Computed values

We ran CCSD(T)//ωB97X-D3(BJ) on the gas-phase ion-pair formation e⁻ + IrCp(OH2) → IrCp⁻ + H2O⁺ + e⁻ (remark: not checked against measurements; a ground state's spin is unsure) and found that its 0 K thermochemical threshold energy is 12.20 eV.

When the gas-phase ion-pair formation e⁻ + Mo(allyl)2 → Mo(allyl)⁺ + allyl⁻ + e⁻ is calculated with CCSD(T)//ωB97X-D3(BJ) (remark: not checked against measurements; a ground state's spin is unsure), the 0 K thermochemical threshold energy is 8.88 eV.

We ran ωB97M-V//ωB97X-D3(BJ) on the gas-phase dissociative ionization e⁻ + Ti(GeH3)(NMe2)3 → Ti(GeH3)(NMe2)2⁺ + NMe2 + 2 e⁻ (remark: not checked against measurements; a ground state's spin is unsure) and found that its 0 K thermochemical threshold energy is 9.92 eV.

When the gas-phase dissociative ionization e⁻ + Rh(NMe2) → Rh + NMe2⁺ (rearranged) + 2 e⁻ is calculated with ωB97M-V//ωB97X-D3(BJ) (remark: not checked against measurements; a ground state's spin is unsure; an atom's spin-orbit lowering may be too small), the 0 K thermochemical threshold energy is 8.06 eV.

When the gas-phase dissociative ionization e⁻ + HfH(NMe2)2 → HfH(NMe2) + NMe2⁺ (rearranged) + 2 e⁻ is calculated with CCSD(T)//ωB97X-D3(BJ) (remark: not checked against measurements; the spin-orbit correction may lower a closed shell slightly too much), the 0 K thermochemical threshold energy is 9.67 eV.

We ran r2SCAN-D4//ωB97X-D3(BJ) on the NbCl$_{4}$ + tBu⁺ fragmentation channel of gaseous Nb(tBu)Cl$_{4}$ under electron impact, with 2 e⁻ outgoing (remark: not checked against measurements) and found that its 0 K thermochemical threshold energy is 7.89 eV.

We ran CCSD(T)//ωB97X-D3(BJ) on the electron-induced cleavage of a free Cr(CO)$_{4}$ molecule into neutral Cr(CO)$_{3}$, the CO⁺ fragment ion and 2 outgoing electrons (remark: some of this molecule's thresholds have a large triples correction; a ground state's spin is unsure) and found that its 0 K thermochemical threshold energy is 15.96 eV.

When the gas-phase DI process e⁻ + Cr(C$_{6}$H$_{6}$)(CO)$_{3}$ → 2e⁻ + Cr(CO)$_{3}$⁺ + C$_{6}$H$_{6}$ is calculated with B2GP-PLYP-D3(BJ)//ωB97X-D3(BJ) (remark: not checked against measurements), the 0 K thermochemical threshold energy is 10.31 eV.

When the gas-phase dissociative electron attachment e⁻ + PCl2(OtBu) → PCl(OtBu) + Cl⁻ is calculated with CCSD(T)//ωB97X-D3(BJ) (remark: not checked against measurements), the 0 K thermochemical threshold energy is -0.09 eV.

When Cr(CO)$_{3}$(N$_{2}$)⁻ formation from gaseous Cr(CO)$_{4}$(N$_{2}$) by electron-induced dipolar dissociation with loss of CO⁺ is calculated with ωB97M-V//ωB97X-D3(BJ) (remark: not checked against measurements; the double hybrid and the other functionals disagree), the 0 K thermochemical threshold energy is 14.37 eV.

We ran CCSD(T)//ωB97X-D3(BJ) on the gas-phase dissociative ionization e⁻ + 4-MeOC6H4NH2 → C7H8NO⁺ (SMILES COc1ccc([NH])cc1) + H + 2 e⁻ (parent molecule: 4-methoxyaniline) and found that its 0 K thermochemical threshold energy is 10.72 eV.

We ran ωB97M-V//ωB97X-D3(BJ) on the gas-phase ion-pair formation e⁻ + ZrCl3(NMe2) → ZrCl3⁻ + NMe2⁺ (rearranged) + e⁻ (remark: not checked against measurements; a ground state's spin is unsure) and found that its 0 K thermochemical threshold energy is 8.16 eV.

When the gas-phase dissociative electron attachment e⁻ + TeMe(NEt2) → Te(NEt2)⁻ + CH3 is calculated with B2GP-PLYP-D3(BJ)//ωB97X-D3(BJ) (remark: not checked against measurements), the 0 K thermochemical threshold energy is 0.38 eV.

When the gas-phase dissociative ionization e⁻ + Se(NHMe)(NEtMe) → Se(NEtMe)⁺ + NHMe + 2 e⁻ is calculated with B2GP-PLYP-D3(BJ)//ωB97X-D3(BJ) (remark: not checked against measurements), the 0 K thermochemical threshold energy is 9.47 eV.

When the gas-phase dissociative electron attachment e⁻ + Co(MeCp)(chd) → Co(MeCp)⁻ + chd (chd: 1,3-cyclohexadiene) is calculated with B2GP-PLYP-D3(BJ)//ωB97X-D3(BJ) (remark: not checked against measurements), the 0 K thermochemical threshold energy is 2.91 eV.

We ran r2SCAN-D4//ωB97X-D3(BJ) on the gas-phase ion-pair formation e⁻ + AlMe2(NC4H8) → AlMe2⁻ + NC4H8⁺ (rearranged) + e⁻ (ligand: pyrrolidino) (remark: not checked against measurements) and found that its 0 K thermochemical threshold energy is 8.40 eV.

When the gas-phase dissociative ionization e⁻ + NbCl4(OSiMe3) → NbCl3(OSiMe3)⁺ + Cl + 2 e⁻ is calculated with PBE0-D3(BJ)//ωB97X-D3(BJ) (remark: not checked against measurements), the 0 K thermochemical threshold energy is 9.94 eV.

When the gas-phase dissociative electron attachment e⁻ + ScCp2(SH) → ScCp2 + SH⁻ is calculated with B2GP-PLYP-D3(BJ)//ωB97X-D3(BJ) (remark: not checked against measurements), the 0 K thermochemical threshold energy is 1.83 eV.

When the gas-phase ion-pair formation e⁻ + MnCp(CO)(PH3) → MnCp(PH3)⁻ (as loosely held pieces) + CO⁺ + e⁻ is calculated with PBE0-D3(BJ)//ωB97X-D3(BJ) (remark: not checked against measurements; a ground state's spin is unsure), the 0 K thermochemical threshold energy is 14.65 eV.

We ran ωB97M-V//ωB97X-D3(BJ) on the gas-phase dissociative electron attachment e⁻ + Ti(SiH3)(NMe2)3 → Ti(NMe2)3 + SiH3⁻ (remark: not checked against measurements) and found that its 0 K thermochemical threshold energy is 0.95 eV.

We ran B2GP-PLYP-D3(BJ)//ωB97X-D3(BJ) on the gas-phase dissociative electron attachment e⁻ + Zr(OMe)4(SMe2) → Zr(OMe)4⁻ + Me2S (remark: not checked against measurements) and found that its 0 K thermochemical threshold energy is 1.07 eV.

When the gas-phase dissociative ionization e⁻ + SiCl3(hfac) → SiCl3⁺ + hfac + 2 e⁻ (hfac: hexafluoroacetylacetonato) is calculated with PBE0-D3(BJ)//ωB97X-D3(BJ) (remark: not checked against measurements), the 0 K thermochemical threshold energy is 11.94 eV.

When the gas-phase dissociative ionization e⁻ + MnCp(CO)(NCMe) → MnCp(NCMe)⁺ (rearranged) + CO + 2 e⁻ (NCMe: acetonitrile) is calculated with PBE0-D3(BJ)//ωB97X-D3(BJ) (remark: not checked against measurements; a ground state's spin is unsure), the 0 K thermochemical threshold energy is 5.62 eV.

We ran CCSD(T)//ωB97X-D3(BJ) on the gas-phase dissociative ionization e⁻ + Hf(EtCp) → Hf + EtCp⁺ + 2 e⁻ (remark: not checked against measurements; spin-contaminated; an atom's spin-orbit lowering may be too small; a ground state's spin is unsure) and found that its 0 K thermochemical threshold energy is 12.36 eV.